First-principles data

compound  case  method  remark  result
clean (111) facet of Cu  reaction RuCpEt(CO)2 → Ru(C5H5)Et(CO)* + CO* (RuCpEt(CO)2 = dicarbonyl(cyclopentadienyl)(ethyl)ruthenium) at a full inhibitor layer of aniline (bound by aniline → C6H6N* + ½ H2; 5.4 per nm²), 1.48 nm² supercell, gas pressure 10 Pa  transition-state theory on rev-vdW-DF2//r²SCAN+rVV10  not checked against measurements; a structure isn't fully relaxed; a surface atom is drawn up, over an unknown barrier; from a constrained structure, not a true saddle; its electronic state is in doubt; with estimated vibrations  Arrhenius parameter E_a for the rate constant from the adsorbed state at 250 °C 2.83 eV; log10[k(250 °C)/s⁻¹] for the adsorbed precursor state reacting -15.0; lg of the reactive collision probability at the surface at 250 °C -29.9
amorphous HfO2 surface with an OH density of 6.7 nm⁻²  trichloro(cyclopentadienyl)hafnium adsorbed on a full inhibitor layer of acetic acid (bound by AcOH + OH* → C2H3O2* + H2O; 6.7 per nm²), less one molecule per cell,, supercell area of 1.19 nm²  r²SCAN+rVV10  not checked against measurements; includes a rearrangement of the surface; one patch of a glass that a learned potential made  molecular adsorption energy, E(surface + molecule) − E(surface) − E(molecule) -1.14 eV
clean (110) facet of W  reaction MoF6 → MoF5* + F* at a full inhibitor layer of butanethiol (bound by BuSH → C4H9S* + ½ H2; 6.1 per nm²), less one molecule per cell,, 1.48 nm² supercell, gas pressure 10 Pa  transition-state theory on rev-vdW-DF2//r²SCAN+rVV10  not checked against measurements; an unconfirmed saddle; the inhibitors move aside, over an unknown barrier; the reference layer relaxed to a lower form; with estimated vibrations  Arrhenius parameter E_a for the rate constant from the adsorbed state at 400 °C 0.01 eV; log10[k(400 °C)/s⁻¹] for the adsorbed precursor state reacting 13.1; log10 of the reverse rate constant in s⁻¹ at 400 °C 8.3; lg(r_f / s⁻¹) per site, reverse reaction excluded, T = 400 °C 4.1
(111) face of TiN with a complete fluorine adlayer in the bulk-continuation nitrogen sites  reaction F* + Hf(NEtMe)4 → NEtMe* + HfF(NEtMe)3 (Hf(NEtMe)4 = tetrakis(ethylmethylamido)hafnium), 0.93 nm² supercell, gas pressure 10 Pa  transition-state theory on optB88-vdW//r²SCAN+rVV10  r2SCAN+rVV10 missed its lab check on sticking probabilities; a higher saddle may lie on the way; a structure isn't fully relaxed; crowded by its periodic images  Arrhenius parameter E_a for the rate constant from the adsorbed state at 250 °C 2.08 eV; log10[k(250 °C)/s⁻¹] for the adsorbed precursor state reacting -10.2; log10 of the reverse rate constant in s⁻¹ at 250 °C -2.3; lg of the reactive collision probability at the surface at 250 °C -18.2
clean (0001) facet of Ru  reaction Ru(acac)2(CO)2 → Ru(acac)2(CO)* + CO* (Ru(acac)2(CO)2 = bis(acetylacetonato)dicarbonylruthenium) at a full inhibitor layer of bis(dimethylamino)dimethylsilane (bound by SiMe2(NMe2)2 → SiC6H17N2* + ½ H2; 1.9 per nm²), less one molecule per cell,, 1.57 nm² supercell, gas pressure 10 Pa  transition-state theory on rev-vdW-DF2//r²SCAN+rVV10  not checked against measurements; with estimated vibrations  Arrhenius parameter E_a for the rate constant from the adsorbed state at 250 °C 0.15 eV; log10[k(250 °C)/s⁻¹] for the adsorbed precursor state reacting 11.6; log10 of the reverse rate constant in s⁻¹ at 250 °C 6.7; lg(r_f / s⁻¹) per site, reverse reaction excluded, T = 250 °C 4.1
amorphous SiO2 surface with an OH density of 4.1 nm⁻²  reaction O-[C3H9Si]* + Mn(iPr-amd)2 → O-Mn(iPr-amd)* + [C3H9Si]iPr-amd (Mn(iPr-amd)2 = bis(N,N'-diisopropylacetamidinato)manganese) at a full inhibitor layer of (dimethylamino)trimethylsilane (bound by SiMe3(NMe2) + H* → SiC3H9* + C2H7N; 2.8 per nm²), less one molecule per cell,, 1.45 nm² supercell, gas pressure 10 Pa  transition-state theory on rev-vdW-DF2//r²SCAN+rVV10  not checked against measurements; a higher saddle may lie on the way; an unconfirmed saddle; crowded by its periodic images; one patch of a glass that a learned potential made; the slab has a lower form; with estimated vibrations  log₁₀ of the net reaction rate per surface site (s⁻¹) at 150 °C, side reactions ignored -33.6; log₁₀ of the net reaction rate per surface site (s⁻¹) at 250 °C, side reactions ignored -28.3; log₁₀ of the net reaction rate per surface site (s⁻¹) at 350 °C, side reactions ignored -24.7